r²SCAN predicts that the La_Si defect near the polar-face SiO2/4H-SiC interface (0.9 Å deep in 4H-SiC from interface 2, SiO2 on the (000-1) C face, 4-fold C-coordinated site) (remark: one site in one model; includes a wider rearrangement of the stack) has an effective electron correlation energy, U_eff, of the defect in charge state +1 of 1.25 eV and an effective electron correlation energy, U_eff, of the defect in charge state 0 of 1.01 eV. HISS gives iron replacing lanthanum (Fe_{La}) in hexagonal La2O3 (spin magnetic moments of 6 and 5 μB in charge states +1 and 0, respectively) (remark: the host also self-traps holes; such barriers missed their lab check, and real ones can be far lower) a hole capture barrier from Marcus theory (initial charge state 0) of 0.00 eV. LAK on r2SCAN geometries predicts that an O atom (bonded to 2 In and 2 Ga; 3.88 Å from the defect) at an O vacancy (charge +2; the missing O was bonded to 2 Ga and 1 Zn; nearest metals Ga at 2.0 Å, Zn at 2.2 Å, Ga at 2.2 Å, Ga at 2.9 Å and Ga at 2.9 Å) in amorphous mixed oxide of indium, gallium and zinc in the atomic proportions 1:3:2 (remark: such values missed their lab check; a learned potential made the glass) has a ¹⁷O quadrupole coupling constant (C_Q) of -2.56 MHz. r²SCAN gives an O atom (bonded to 1 Ga and 3 Zn; 3.20 Å from the defect) at an O vacancy (charge 0; the missing O was bonded to 3 In and 1 Zn; nearest metals Zn at 1.7 Å, In at 2.0 Å, In at 2.2 Å, In at 2.8 Å and Zn at 3.0 Å) in amorphous mixed oxide of indium, gallium and zinc in the atomic proportions 5:1:3 (remark: not checked against measurements; a learned potential made the glass; it may ionize in a larger cell; with the core hole its sign may differ) an initial-state O 1s core-level binding energy shift relative to the O average in the defect-free film of 0.00 eV and a defect-induced initial-state shift in the O 1s binding energy of the same atom of -0.01 eV. DD-r2SCAN predicts that the tin–fluorine complex (Sn_{Zn}–F_{O}) in B4 ZnO (lowest-energy configuration for each charge state) (remark: the pair may not be bound; not checked against measurements) has a P_min (q = +3, E_F at VBM), lowest principal value of the elastic dipole tensor P_ij (P > 0 for expansion) of 17.4 eV, a middle eigenvalue of the elastic dipole tensor, charge state +3, E_F at the valence band maximum (positive for lattice expansion) of 25.0 eV and a most positive principal value of the elastic dipole tensor for charge state +3, Fermi level pinned at the VBM (positive for an expansive defect) of 25.0 eV. rev-vdW-DF2 gives the reaction Rh(acac)(cod)* → Rh(cod)* + acac* on Rh(211) precovered with 5.6 Al per nm² (1.78 nm² cell, acac: acetylacetonate, cod: 1,5-cyclooctadiene) (remark: this method missed its lab check on clean surfaces' barriers; the clean surface was searched harder than the layer; no saddle was found on the path) a shift in the gas-referenced energy maximum of the proposed path relative to the clean surface of 0.07 eV. TASK gives a Ge dangling bond (backed by two Si and one Ge) with N in place of the Ge near the interface of SiO2 on relaxed Si0.25Ge0.75(001) (at a depth of 0.9 Å in the Si0.25Ge0.75 from interface 1) (remark: one site in one model; the same calculation in HSE06 missed its lab check) an energy of the 0/-2 transition level relative to the valence-band edge of Si0.25Ge0.75 of 0.67 eV. r2SCAN+rVV10 gives GaN:Ca,Si (8.33 and 8.33 cat%, respectively), layered hexagonal structure with the layers fixed flat (wz (0001) in-plane lattice, ε_∥ = -2%, 1 SQS, Ga40Ca4Si4N48) an effective coordination number of N of 3.0 and a mean bond length at N sites of 1.843 Å.